α-cristobalite SiO2(101) surface with 4.9 single silanol groups per nm², C atom (in C4H13N2OSn; bonded to 3 H and N; one of 4 alike) of the adsorbed product of the step O-Sn(NMe2)3* + H2O → O-Sn(NMe2)2(OH)* + HNMe2 (earlier: Sn(NMe2)4 binds at O-H and loses NMe2 as HNMe2), adsorption density 0.61 nm⁻² by HSE06 ΔSCF on r2SCAN+rVV10 geometries (remark: its lab check passed, but had no case like this; the product may have lower forms) -> C 1s BE (vs. E_vac of the adsorbate-free surface, one-point calibration to experiment) 291.26 eV